DFT results

1. YSc₂Zn₂ in P4/mbm: r²SCAN states at the Fermi level per eV per atom of its element (Y 4d) 0.79, states at the Fermi level per eV per atom of its element (Sc 3d) 0.85, states at the Fermi level per eV per atom of its element (Zn 3d) 0.013